Computed values

RPBE on r2SCAN geometries predicts that Au solute in hexagonal niobium nitride [P6̄m2] (rich limits set by the pure elements or spontaneous vacancies, ignoring other compounds) (remark: not checked against measurements) has an equilibrium activation energy of diffusion as an interstitial, from its most stable site (Nb-rich) of 9.40 eV and an equilibrium activation energy of diffusion as an interstitial, from its most stable site (N-rich) of 11.30 eV.

r2SCAN+rVV10 gives the 6-cation-layer rutile (P42/mnm) GeO₂(110) slab in vacuum (2×1 cell, bare, doped with 2 Sc for Ge and 1 O vacancy per 36 Å² cell, dopants in the second cation layer) (remark: this method missed its lab check) a segregation energy from the film's middle (negative if favorable) of -0.270 eV per Sc.

RPBE on rescaled PBEsol geometries predicts that silicon as a solute on the (111) face of cubic cobalt [Fm3̄m] (unreconstructed, with the B step (close-packed, with a triangular microfacet), on the vicinal (332) surface with terraces 11.3 Å wide, one Si per 7.3 Å of step, with Si attached to the step as an adatom) has a magnetic moment of Si of 0.1 μB.

r2SCAN+rVV10 gives a short-circuited Pt(110)/ZrO₂(001)/Pt(110) capacitor with a polar Pca2_1 film (8 cation planes thick, fcc Pt strained to fit the film, abrupt single-domain model, polarization counted from cubic fluorite, polarized from bottom to top, with one O moved from the film's outermost layer into the electrode at the top interface, one per 80 Å², neutral cell, planes counted from the interface that the polarization points away from) (remark: not checked against measurements; the electrode is strained by up to 5.3%; an electrode reconstructed; the defect may be spread over several sites) a defect-induced band shift relative to the Fermi level in cation plane 7 of -0.06 eV and a defect-induced band shift relative to the Fermi level in cation plane 8 of -0.09 eV.

PBEsol on r2SCAN geometries gives Sc solute in hexagonal zirconium diboride [P6/mmm] (rich limits set by the pure elements or spontaneous vacancies, ignoring other compounds) (remark: the same calculation in r2SCAN missed its lab check; may not be converged with the cell's size; this route is in doubt) an equilibrium activation energy of diffusion by Zr vacancies, from its most stable site (Zr-rich) of 11.91 eV and an equilibrium activation energy of diffusion by Zr vacancies, from its most stable site (B-rich) of 8.67 eV.

r²SCAN predicts that HfO₂ + 18.8 at.% Eu (cation basis), orthorhombic Pbca, antipolar, with 4.69% of O sites empty to balance the dopant charge (stress-free, one quasi-random Hf26Eu6O61 cell) (remark: not checked against measurements; the polar phase is strongly distorted; a more distorted form of the stress-free polar phase is lower; a more distorted form of the stress-free antipolar phase is lower) has an energy relative to the polar Pca21 phase of -24.6 meV per formula unit.

LDA + Kubo-Greenwood on PBEsol geometries gives randomly distributed substitutional F on Si sites in orthorhombic nickel monosilicide [Pnma] (6.2 per 100 lattice sites, or 12% of the Si sites, atoms at rest, averaged over directions) (remark: many defects may have changed form on relaxing; a cell changed shape, which a film might not allow) a residual resistivity of 142 μΩ cm and a residual resistivity per defect concentration of 23 μΩ cm per % of sites.

r2SCAN on HSE06 geometries predicts that the P_C–B_C center in 4H-silicon carbide (4H polytype, charge +1, spin 1/2, on the quasi-cubic site of C and the quasi-cubic site of C, about C1 symmetry, nucleus: Si with 2 C at 1.84 to 1.85 Å, 1 B at 1.93 Å and 1 P at 2.17 Å, 1.93 Å from the atom with the most spin) (remark: the isotropic part lacks core polarization) has an isotropic ²⁹Si hyperfine coupling a of -20.4 MHz and an axial ²⁹Si hyperfine coupling b (A∥ = a + 2b) of -7.75 MHz.

DD-PBE0 on HSE06 geometries predicts that S on N's site next to a vacancy of B in BN [F-43m] (charge -1, spin 1/2, about C3v symmetry, nucleus: S with 3 B at 1.84 Å, part of the defect and with the most spin) has a quadrupole coupling eQVzz/h of ³³S of -6.97 MHz and a net spin on the atom (in its Voronoi cell) of 0.322 electrons.

HSE gives Rh_Hf in ordered Hf₀.₅Zr₀.₅O₂ [Pc] (polar orthorhombic phase, Hf and Zr in alternate (001) planes, charge -2, spin 1/2, about C1 symmetry, nucleus: Hf with 7 O at 2.07 to 2.24 Å, 3.55 Å from the atom with the most spin) (remark: hardly checked against measurements for such a metal; the isotropic part lacks core polarization) a principal ¹⁷⁷Hf hyperfine value (smallest in size) of -0.70 MHz, a principal ¹⁷⁷Hf hyperfine value (middle in size) of -1.20 MHz and a principal ¹⁷⁷Hf hyperfine value (largest in size) of -1.40 MHz.

r2SCAN on r2SCAN+rVV10 geometries gives an unsupported 6-cation-layer (001) slab cleaved from ferroelectric o-ZrO₂ (Pca21) (polar axis c, 1×2 cell, with 2 × (OH⁻ added on the positive face and H⁺ added on the negative face), doped with 1 Sn for Zr per 53 Å² cell, dopants in the outermost cation layer at the polarization's positive face) (remark: not checked against measurements; sensitive to the arrangement of H) a change on doping in the vacuum-level step (polarization's positive face minus polarization's negative face) of 0.01 eV.

ωB97M-V//ωB97X-D3(BJ) predicts that gaseous NbF4(NEtMe) (name: (ethylmethylamido)tetrafluoroniobium) has a N 2p share of the orbital emptied by vertical ionization of 59 %, a H 1s share of the orbital emptied by vertical ionization of 12 %, a Nb 4d share of the orbital emptied by vertical ionization of 10 %, a C 2p share of the orbital emptied by vertical ionization of 10 %, a F 2p share of the orbital emptied by vertical ionization of 7 % and a root-mean-square radius of the orbital emptied by vertical ionization of 1.7 Å.

HSE predicts that Ge_La in hexagonal lanthanum oxide (charge -2, spin 1/2, about C1 symmetry, nucleus: La with 7 O at 2.34 to 2.81 Å, 3.89 Å from the atom with the most spin) (remark: this charge is never the stable one; the isotropic part lacks core polarization) has an isotropic ¹³⁹La hyperfine coupling a of 14.8 MHz and an axial ¹³⁹La hyperfine coupling b (A∥ = a + 2b) of 1.77 MHz.

GGA-PBEsol predicts that the band of the bend of OH bonded to Hf and Ti (one mode per cell) at the reacting site after the step Hf-O-H* + TiCl4 → Hf-O-TiCl3* + HCl (earlier: HfCl4 binds at O-H and loses Cl as HCl, then H2O replaces the grafted group's Cl with OH, releasing HCl (three times)) on hydroxylated α-cristobalite SiO₂(101) (single silanols, 4.9 OH/nm²) (1.6 nm² cell) (remark: not checked against measurements; the product may have lower forms) has an infrared intensity (per cell, field normal to the surface) of 180 km/mol.

r²SCAN predicts that an O atom (bonded to 2 Ga and 1 Zn; 2.81 Å from the defect) at an O vacancy holding one H (charge -1; as H on metal; the missing O was bonded to 2 Ga and 1 Zn; nearest metals Ga at 1.8 Å, Ga at 1.9 Å, Ga at 3.1 Å, Ga at 3.1 Å and Zn at 3.3 Å) in amorphous Ga-Zn oxide (Ga:Zn = 2:1) (remark: not checked against measurements; a learned potential made the glass; metals trap two of the electrons; without the cell's charged background, about 0.2 eV higher per unit of positive charge; with the core hole its sign may differ) has an initial-state O 1s binding-energy shift (relative to its element's mean in the defect-free film) of -0.40 eV and an initial-state O 1s binding-energy shift (relative to the same atom without the defect) of -0.08 eV.

LAK on r2SCAN geometries gives an O atom (bonded to 3 Ga; 2.81 Å from the defect) at interstitial H (charge -1; as H on metal; nearest metals Ga at 1.5 Å, In at 2.2 Å, Ga at 2.7 Å, Ga at 3.1 Å and Ga at 3.2 Å) in amorphous ternary oxide containing indium and gallium in a mole ratio of 1 to 5 (remark: such values missed their lab check; a learned potential made the glass; usually not the lowest form at this charge) a quadrupole coupling C_Q of ¹⁷O of 3.57 MHz.

r2SCAN+rVV10 gives Er-doped tetragonal (P42/nmc) HfO₂ with Er on 6.25% of cation sites and compensating vacancies on 1.56% of O sites (clamped to the polar phase's (111) plane at -2% biaxial strain, in its own lowest orientation, one quasi-random Hf30Er2O63 cell) (remark: not checked against measurements; the tetragonal cell is distorted, and is tetragonal only on average; 4f levels left out) a calculated band gap (counting any defect levels) of 4.8 eV.

binary-encounter-Bethe (BEB) theory on G0W0 levels//ωB97X-D3(BJ) predicts that gaseous CoCl2(SMe2) (name: dichloro(dimethyl sulfide)cobalt) (remark: not checked against measurements) has a total electron-impact ionization cross section at 10 eV of 0.0187 Å², a total electron-impact ionization cross section at 12 eV of 0.690 Å², a total electron-impact ionization cross section at 15 eV of 2.88 Å², a total electron-impact ionization cross section at 20 eV of 6.95 Å², a total electron-impact ionization cross section at 30 eV of 12.9 Å² and a total electron-impact ionization cross section at 50 eV of 18.0 Å².

r2SCAN+rVV10//rev-vdW-DF2 gives the reaction Ru(dmpd)2* → Ru(CH3C(CH)CHC(CH2)CH3)(dmpd)* + H* on Ru(0001) precovered with 5.0 H per nm² (1.59 nm² cell, dmpd: 2,4-dimethylpentadienyl) (remark: the same calculation in rev-vdW-DF2 missed its lab check on clean surfaces' barriers; the search may have missed a lower arrangement of the layer) an activation barrier from the adsorbed reactant of 0.25 eV and an energy of the transition state less that on the clean surface, both relative to the gas of 0.15 eV.

r2SCAN+rVV10 predicts that polar orthorhombic Hf₀.₅Zr₀.₅O₂ (space group Pca2₁) ((101) film at +2% biaxial strain, one quasi-random Hf16Zr16O64 cell, uniform polarization reversal with the polar and spacer layers swapping roles) (remark: another path to the same state is lower) has a volume per cation site (at the transition state) of 36.16 Å³ and a calculated band gap (at the transition state) of 5.0 eV.

HSE06//r2SCAN+rVV10 gives anatase TiO₂(001) after O-to-Cl exchange of 7.0 O atoms/nm² (2 Cl per O removed), starting from the clean surface (1.28 nm² cell) (remark: a rebuilt layer, which a real surface needn't reach; the starting surface has a lower form) a highest occupied level of the slab's upper half (relative to vacuum) of -9.01 eV and a lowest unoccupied level of the slab's upper half (relative to vacuum) of -5.83 eV.

r²SCAN predicts that wurtzite AlN alloyed with Mg and Si at 8.33% and 8.33% of the cation sites, respectively ((0001) film at -1% biaxial strain, one quasi-random Al40Mg4Si4N48 cell, uniform polarization reversal through the layered hexagonal structure) (remark: not checked against measurements) has a switching barrier of 503.0 meV per formula unit, an energy of the reversed state relative to the start, with the dopants left in place of 2.1 meV per formula unit and a spontaneous polarization (half the charge switched along c) of 139.7 μC/cm².

HSE06 on r2SCAN geometries predicts that P substituting for As at the As core of a 90° Shockley partial in cubic gallium arsenide [F4̄3m] (Burgers vector 1/6⟨112⟩, line along ⟨110⟩, glide plane (111), core structure: glide set, with the double-period reconstruction, one defect per 16.0 Å of line) (remark: the same calculation in r2SCAN missed its lab check in Si) has a binding energy to the dislocation (positive if they attract, Fermi level 0.25 eV above the valence band) of 0.15 eV and a binding energy to the dislocation (positive if they attract, Fermi level 1.11 eV above the valence band) of 0.60 eV.

LAK with a full core hole on r2SCAN geometries gives an O atom (neighbours In at 2.14 Å (which has 5 O), In at 2.15 Å (4 O), In at 2.16 Å (4 O); 1.53 Å from the defect) at an O vacancy (charge +2; the missing O was bonded to 4 In; nearest metals In at 1.7 Å, In at 2.5 Å, In at 2.7 Å, In at 2.7 Å and Zn at 3.5 Å) in amorphous ternary oxide containing indium and zinc in a mole ratio of 1 to 1 (remark: such values missed their lab check; a learned potential made the glass; the structure isn't a minimum in HSE06) a shift of the onset of the O K-edge absorption (relative to the same atom without the defect) of 0.02 eV and a shift of the centroid of the O K-edge absorption (relative to the same atom without the defect) of -0.11 eV.

PBEsol ΔSCF on r2SCAN geometries gives the Hᵢ–Ga_Sb center in gallium antimonide-I (charge -1, atom: Ga with 1 H at 1.71 Å and 3 Ga at 2.42 Å, part of the defect) (remark: such values missed their lab check, which had only other elements; one k-point can split like atoms by about 0.3 eV) a core-level Ga 2p binding-energy shift (relative to the perfect crystal) of -0.90 eV.

GGA-PBEsol predicts that randomly distributed C interstitials in cubic cobalt monosilicide [P2₁3] (3.1 per 100 lattice sites, begun with parallel moments) (remark: the interstitials may not be on their most stable site) has a typical distance from C to the nearest C of 2.75 Å, a typical distance from C to the nearest Co of 1.87 Å, a typical distance from C to the nearest Si of 1.88 Å, a typical distance from Co to the nearest Co of 2.67 Å, a typical distance from Co to the nearest Si of 2.30 Å and a typical distance from Si to the nearest Si of 2.68 Å.

rev-vdW-DF2 gives ZrCl4 adsorbed on TiN(111), with a full layer of F in the places of the next N (coverage 1.08 per nm², intact) (remark: not checked against measurements; an idealized termination; at best metastable, as a reacted form is lower in r2SCAN+rVV10) an adsorption energy (negative if bound) of -0.35 eV.

HSE06//r2SCAN+rVV10 gives the reaction 1/2 H2(g) → H(surface) on H/ML-MoS₂ at 5.7 H per nm² (1.40 nm² cell) (remark: not checked against measurements; a rebuilt layer, which a real surface needn't reach) a mean reaction energy (from zero up to this coverage) of 1.07 eV and a mean reaction energy (from 2.9 per nm² up to this coverage) of 1.06 eV.

HSE predicts that Pt_C in cubic carbon [Fd3̄m] (charge -2, spin 1, about C3v symmetry, nucleus: C with 4 C at 1.51 to 1.55 Å, 4.01 Å from the atom with the most spin, mean of 3 alike) (remark: the ground state is unsure) has an isotropic ¹³C hyperfine coupling a of 9.41 MHz, an axial ¹³C hyperfine coupling b (A∥ = a + 2b) of 0.82 MHz, a net spin on the atom (in its Voronoi cell) of 0.014 electrons, a net s spin on the atom (in its PAW sphere) of 0.003 electrons and a net p spin on the atom (in its PAW sphere) of 0.007 electrons.

r2SCAN + harmonic transition-state theory gives Heᵢ diffusion in trigonal Ni₂Al₃ [P3̄m1] (in the fastest direction, within the (001) plane, under 1 bar of He, as if the solution stayed dilute and no compound formed) (remark: not checked against measurements) a log10 of the permeability in atoms/(m s) (100 °C) of -39.2, a log10 of the permeability in atoms/(m s) (400 °C) of -14.2 and a log10 of the permeability in atoms/(m s) (800 °C) of -2.6.

r2SCAN on HSE06 geometries gives W on Hf's site next to Zr on Hf's site in monoclinic HfO2 [P21/c] (charge +1, spin 1/2, about C1 symmetry, nucleus: O with 1 W at 2.09 Å and 3 Hf at 2.19 to 2.31 Å, 2.09 Å from the atom with the most spin) a quadrupole coupling eQVzz/h of ¹⁷O of -2.61 MHz and a net spin on the atom (in its Voronoi cell) of 0.043 electrons.

r2SCAN on r2SCAN+rVV10 geometries gives a (110) slab in vacuum with 10 cation layers cleaved from bulk rock-salt ZnO (space group Fm-3m) (2×2 cell, with 3 H2O taken up on each face per 51 Å² cell) (remark: not checked against measurements) an energy relative to the bulk wurtzite (P63mc) phase and free H2O at 0 K of 202.5 meV per cation and an energy of the crystal that it was cut from relative to the bulk wurtzite (P63mc) phase of 203.3 meV per cation.